Q: What does ωB97M-V/SMD//B3LYP-D4 give for Si–C bond cleavage in the SiC or SiCO cluster model Si(OH)₃-CH₂SiH₃ by HF in aqueous solution (3 further explicit waters, etchant at 1 mol/L, dissociative path) (remark: this method missed its lab check; the change with temperature is unreliable)?
A: The Gibbs energy barrier at 80 °C (largest rise from the reactants or any minimum reached first) is 166.7 kJ/mol and the log10 of the Eyring rate per bond in s⁻¹ (80 °C, 1 mol/L of etchant) is -11.8.

Task: estimate the LAK on r2SCAN geometries result for an O atom (neighbours Zn at 1.93 Å (which has 4 O), Zn at 2.01 Å (4 O), Zn at 2.10 Å (4 O), In at 2.19 Å (4 O); 3.07 Å from the defect) at an O vacancy (charge +1; the missing O was bonded to 3 In; nearest metals In at 1.9 Å, In at 2.2 Å, In at 2.9 Å, Zn at 3.1 Å and Zn at 3.2 Å) in a-InZnO (In:Zn = 1:5) (remark: not checked against measurements; a learned potential made the glass; it may ionize in a larger cell; this form is never the stable one in HSE06).
Answer: isotropic ¹⁷O hyperfine coupling -91.0 MHz, principal ¹⁷O hyperfine value (smallest in size) -75.0 MHz, principal ¹⁷O hyperfine value (middle in size) -75.0 MHz and principal ¹⁷O hyperfine value (largest in size) -121 MHz